Calculated properties

Crystal; Space group; Method; Remark; Result
Rh₂MnTeSe₃; No. 166; r²SCAN+rVV10; -; magnetization M 0.00 Bohr magnetons per atom
Hg₂AsI; No. 51; PBE+D3; -; crystal density 7.54 g/cc
CoNiTl₂Cl₆; No. 10; r²SCAN+U+rVV10; -; calculated VBM–CBM gap 3.14 eV
WCrPb₂O₆; No. 107; r²SCAN+U; -; magnetization M 0.00 Bohr magnetons per atom
BeCo₂Si; No. 123; r2SCAN; -; magnetization M 0.00 Bohr magnetons per atom
Mn₄KNCl₆; No. 28; r²SCAN+U; -; calculated smallest direct band-gap energy Eg,dir 3.26 eV
NaCu2VSe4; P-42m; HSE06; -; calculated smallest direct band-gap energy Eg,dir 1.87 eV
RuUGe; No. 62; r2SCAN; the magnetic order is undecided; "largest local moment 1.72 μ_B; spontaneous magnetization 0.41 T; absolute spin polarisation at the Fermi level 66 %; ferromagnetic stabilization energy relative to the lowest competing magnetic order 0.0 meV per magnetic atom"
Li₃KI₄; No. 31; r2SCAN; -; volume 38.4 A^3/atom
La₂BrCl₅; No. 6; r²SCAN+rVV10; -; enthalpy of formation -2.77 eV atom⁻¹
AlRuO4; P-421m; r2SCAN; -; volume 9.8 A^3/atom
RuFe₂V; No. 216; r2SCAN; -; "crystal density 8.65 g/cc; decomposition energy ΔEd (compound minus competing phases) 30 meV per atom; crystal binding energy relative to isolated atoms 5.22 eV atom⁻¹; density of states at the Fermi level 0.36 per eV per atom"